[rev-vdW-DF2] gaseous Ti(C12H24N3)2Cl2 (C12H24N3 has SMILES CC(C)N=C([N-]C(C)C)N1CCCCC1), from the crystal with space group P-1, 2 formula units per primitive cell: dipole moment μ = 8.00 D, mean distance between bonded titanium and chlorine atoms = 2.299 Å, mean distance between bonded titanium and nitrogen atoms = 2.098 Å
[RPBE//r2SCAN+rVV10] amorphous SiO2 with 4.1 F per nm², etch step (*O)2SiF2 + HCl(g) → (*O)SiClF2 + *OH (HCl breaking the Si-O back bond), at the Si that starts bonded to F at 1.56, F at 1.58, O at 1.60 and O at 1.61 Å, whose 1.61 Å bond breaks, 1.45 nm² cell (remark: r2SCAN+rVV10 missed its lab check on barriers; one patch of a glass that a learned potential made; one site of one small amorphous model; the surface is metastable, as it has a lower form): E(TS) − E(adsorbed reactants) = 1.61 eV, transition state energy ETS referenced to the free reactants = 1.71 eV, reverse barrier height = 1.16 eV, overall Ea (max. rise from any state to a later state) = 1.71 eV
[r²SCAN] amorphous In-Ga-Zn oxide (In:Ga:Zn = 1:1:4), Zn atom (bonded to 4 O; 3.87 Å from the defect) (the higher in shift of 2 such) at an O vacancy holding two H (charge 0; as two H on metals; the missing O was bonded to 1 Ga and 2 Zn; nearest metals Zn at 1.8 Å, Zn at 1.9 Å, Ga at 2.4 Å, Zn at 3.3 Å and Ga at 3.3 Å) (remark: not checked against measurements; a learned potential made the glass; with the core hole its sign may differ): initial-state contribution to the Zn 1s binding energy shift from the average over Zn atoms in the defect-free film = -0.05 eV, Zn 1s binding energy shift in the initial-state approximation, relative to the same atom without the defect = 0.04 eV
[r²SCAN] H-occupied O vacancy in amorphous In-Ga oxide with In:Ga = 1:5, charge -1, with H bonded to Ga at 1.69 Å, In at 1.92 Å, and 2.55 Å from the nearest O (remark: a learned potential made the glass; this method's wavenumbers just missed their lab check): wavenumber of the stiffest harmonic H mode = 1538 cm^-1, net Bader charge of H = -0.45 e